## scandium trialuminide (Pm-3m, no. 221), freestanding (111) thin film (t = 0.71 nm), 3 atomic layers thick, top surface covered by an ordered chlorine overlayer at 3.5 atoms nm⁻², T = 300 K, current ∥ [10-1]
r2SCAN results
remark: not checked against measurements; for the clean film: very sensitive to the Fermi level
ballistic conductance relative to the clean film along the same crystal direction: 0.910

## shorted SrMoO3(001)/PbTiO3(001)/SrMoO3(001) MFM stack (tetragonal P4mm ferroelectric, SrO electrode termination), 17 cation planes with TiO2 outermost, SrMoO3 (Pm-3m perovskite) strained to the film's in-plane cell, sharp-interface monodomain model
TASK on r²SCAN+rVV10 geometries results
remark: the same calculation in HSE06 missed its lab check; sensitive to the k-mesh; carriers spilled into the film in r2SCAN+rVV10, so barriers and fields reflect a pinned band edge, not the interface
Φ_n (P pointing away from the interface): 0.72 eV
n-type Schottky barrier with polarisation pointing towards the interface: -0.59 eV
hole Schottky barrier height with polarization pointing away from the interface: 1.75 eV
hole Schottky barrier height with polarization pointing toward the interface: 3.05 eV

## Ag substituting for Al at the (101)[010] symmetric tilt grain boundary in θ-CuAl2, most stable site, one solute atom per 0.92 nm²
r2SCAN results
remark: a lower structure of the clean boundary exists
distance between the silver solute and its closest copper neighbor: 2.61 Å
distance between the silver solute and its closest aluminum neighbor: 2.82 Å
net Bader charge of the Ag solute: -0.54 e
Voronoi cell volume of the Ag solute: 17.7 Å³

## CuAuSn (I4/mmm, no. 139)
r2SCAN results
remark: not checked against measurements
λ_e-ph: 0.467
λ_tr along the a axis: 0.505
transport electron-phonon coupling constant λ_tr along c: 0.446
ω_log: 7.46 meV

## amorphous SiO2 with 4.1×10¹⁴ OH/cm², reaction [CO2]H* + RuO4 → [CO2]ORuO2(OH)* at a full inhibitor layer of HCOOH (bound by HCOOH + OH* → CHO2* + H2O; 4.1 per nm²), at a gas pressure of 10 Pa, in a 1.45 nm² simulation cell
transition-state theory on optB88-vdW//r²SCAN+rVV10 results
remark: not checked against measurements; an unconfirmed saddle; one patch of a glass that a learned potential made; the slab has a lower form; with estimated vibrations
Arrhenius parameter E_a for the rate constant from the adsorbed state at 250 °C: 0.76 eV
common logarithm of the forward reaction rate coefficient (per second, from the adsorbed state) at 250 °C: 3.7
log10 of the reverse rate constant in s⁻¹ at 250 °C: -7.6
decadic logarithm of the reaction probability per incident molecule at 250 °C: -5.6

## molybdenum (Im-3m, no. 229), freestanding (100) thin film (t = 1.1 nm), 7 atomic layers thick, top surface covered by an ordered hydrogen overlayer at 10.1 atoms nm⁻², T = 300 K, current ∥ [011]
RPBE on rescaled r²SCAN geometries results
remark: not checked against measurements
Sharvin conductance per unit width: 12.5 G₀/nm
ballistic Landauer conductance per cross-sectional area G/A: 0.870 ×10¹⁵ S/m²
area-normalized ballistic conductance relative to bulk: 0.745
conductivity normalised by its bulk value at the same constant τ: 0.365

## Σ21 (111) twist grain boundary in diamond-cubic C
r2SCAN results
smallest C-C interatomic spacing: 1.44 Å

## a single Cu adatom on Rh(111) under 3% of biaxial compression
r²SCAN+rVV10 results
remark: not checked against measurements; the slab's magnetism may be an artefact
lowest-barrier direction's hop activation energy: 0.110 eV